Compound  System  Theory  Remark  Isotropic ¹¹⁹Sn hyperfine coupling a [MHz]  Axial ¹¹⁹Sn hyperfine coupling b (A∥ = a + 2b) [MHz]
tetragonal rutile O2Sn  Cd replacing Sn, charge -1, spin 1/2, about C2h symmetry, nucleus: Sn with 6 O at 1.98 to 2.08 Å, 3.89 Å from the atom with the most spin, mean of 2 alike  DD-PBE0 on HSE06 geometries  the isotropic part lacks core polarization  33.4  -0.30